When an O atom (bonded to 2 Ga and 1 Zn at 1.83 to 2.04 Å) in amorphous oxide of Ga and Zn in the atomic ratio 1:1 (defect-free, melt-quenched sample 7) is calculated with r2SCAN (remark: such values missed their lab check; a learned potential made the glass), the ¹⁷O quadrupolar coupling constant C_Q is 4.47 MHz and the electric-field-gradient (EFG) asymmetry η is 0.46. We ran HSE06 on r2SCAN geometries on an O atom (bonded to 4 In; 3.39 Å from the defect) at an O vacancy holding one H (charge +1; as H on metal; the missing O was bonded to 1 In, 2 Ga and 1 Zn; nearest metals Ga at 1.8 Å, Zn at 1.8 Å, In at 2.2 Å, Ga at 2.9 Å and In at 3.7 Å) in amorphous In-Ga-Zn-O (In:Ga:Zn = 2:1:1) (remark: such values missed their lab check; a learned potential made the glass) and found that its ¹⁷O quadrupolar coupling constant C_Q is 3.00 MHz. When an O atom (bonded to 2 In and 1 Ga at 1.85 to 2.14 Å) in amorphous In-Ga-Zn-O (In:Ga:Zn = 3:1:1) (defect-free, melt-quenched sample 5) is calculated with r2SCAN (remark: such values missed their lab check; a learned potential made the glass), the ¹⁷O quadrupolar coupling constant C_Q is 5.14 MHz and the electric-field-gradient (EFG) asymmetry η is 0.21. When an O atom (bonded to 1 In, 1 Ga and 1 Zn; 2.90 Å from the defect) at an O vacancy (charge 0; the missing O was bonded to 3 In and 1 Zn; nearest metals Zn at 1.9 Å, In at 1.9 Å, In at 2.1 Å, In at 2.3 Å and Ga at 3.3 Å) in amorphous In-Ga-Zn oxide (In:Ga:Zn = 2:1:3) is calculated with HSE06 on r2SCAN geometries (remark: such values missed their lab check; a learned potential made the glass), the ¹⁷O quadrupolar coupling constant C_Q is 4.88 MHz.